Simulation summary

Crystal  Method  Remark  Diffusion barrier of the Ti_WV_W pair along [001] [eV]  Diffusion barrier of the Ti_WV_W pair along [1-30] [eV]  Ti interstitial(cy) migration barrier along [001] [eV]  Ti interstitial(cy) migration barrier along [1-30] [eV]
Ti diffusion along the bcc W Σ5[001](310) STGB  RPBE  the same calculation in r2SCAN missed its lab check  2.17  2.23  0.78  0.78